Computed values

[one-shot HSE06 on r²SCAN+rVV10 orbitals and geometries] unsupported 5-cation-layer (111) slab cleaved from ferroelectric o-ZrO2 (Pca21), P ∥ c, Cl⁻(ads) on the P+ face and H⁺(ads) on the P− face, 1 of each per 46 Å² cell (remark: not checked against measurements): γ_surf (mean of both faces, relative to the crystal and free HCl at 0 K) = 0.84 J m⁻², relative energy (references: bulk monoclinic P21/c and free HCl, 0 K) = 303.8 meV per cation, parent bulk phase energy with the monoclinic (P21/c) bulk set to zero = 62.4 meV per cation, HCl adsorption energy per pair of charges placed on the faces, relative to the clean slab (negative if exothermic) = -2.285 eV
[r²SCAN+rVV10] a free-standing (0001) film of 2 cation layers cut from wurtzite (P63mc) AlN, 2×2 cell, with 3 × (F⁻ added on the positive face and H⁺ added on the negative face) per 33 Å² cell (remark: not checked against measurements): γ_surf (mean of both faces, relative to the crystal and free HF at 0 K) = -0.03 J m⁻², excess energy over bulk wurtzite (space group P63mc) and isolated HF at 0 K = -15.8 meV per cation
[rev-vdW-DF2] orthorhombic Ni2Si(001) slab [Pnma, orthorhombic], outer planes as cut: Si/Ni/Ni/Si at depths of 0.0/0.4/1.2/1.6 Å, axes: 5.0 × 3.7 × 7.0 Å (remark: not checked against measurements): γ_surf (at mid-range chemical potentials) = 2.16 J m⁻², γ_surf (Si-poor limit) = 2.34 J m⁻², γ_surf (Si-rich limit) = 1.97 J m⁻²
[LDA on r²SCAN+rVV10 geometries] a free-standing (10-10) film of 12 cation layers cut from α (corundum, R-3c) Al2O3, indexed on a 4.8 × 4.8 × 13.0 Å cell, with 2 × (O added as a peroxide) on each face per 62 Å² cell (remark: not checked against measurements): γ_surf (mean of both faces, relative to the crystal and free O2 at 0 K) = 2.25 J m⁻², excess energy over the bulk corundum-type α phase (space group R-3c) and isolated O2 at 0 K = 361.1 meV per cation, ΔE_rxn for bare film + O2 → surface peroxide, per O added (negative if exothermic) = -0.657 eV, absolute vacuum-level difference between the two surfaces = 0.00 eV